First-principles data

formula; space group; theory; mean interband ε2 from 800 to 2500 nm
Hf2RhZn; P4/mmm; DFT (r2SCAN); 32
LaIr2Si; Cmcm; DFT (r2SCAN); 26
Rh5Sc2B2As; #127; DFT (r2SCAN); 27
AlVZr2; #123; DFT (r2SCAN); 28
Bi2ZnSr; #139; r²SCAN+rVV10; 8.4
CuAu4Zn3; I4/mmm; DFT (r2SCAN); 12
In2PtPd8; #12; DFT (r2SCAN); 47
TaNb3Se2; C2/m; DFT (r2SCAN); 43
Sn3Ni3Mg; #148; DFT (r2SCAN); 16
Zr3PdCu2Al3; P-62m; DFT (r2SCAN); 37
Pt3PdTi2; #65; DFT (r2SCAN); 39
IrCoMnV; #47; DFT (r2SCAN); 39
MgSc4C2Te; #187; DFT (r2SCAN); 30
Sn2ZnMgSr; #129; DFT (r2SCAN); 10
ZnCuPt3; #15; DFT (r2SCAN); 42
Cu5Pd6Si; #65; DFT (r2SCAN); 38
FeRh2Pt; Pmm2; DFT (r2SCAN); 75
In2ZnPd9; #123; DFT (r2SCAN); 31
PtRh2; #62; DFT (r2SCAN); 59
HfGe2 (hafnium digermanide); #180; DFT (r2SCAN); 33
Mg2Au8Ge; Immm; DFT (r2SCAN); 44
NbPdAs2; Pnma; DFT (r2SCAN); 36
SnInMg2Ba; #129; DFT (r2SCAN); 14
Ir3La4; #12; DFT (r2SCAN); 23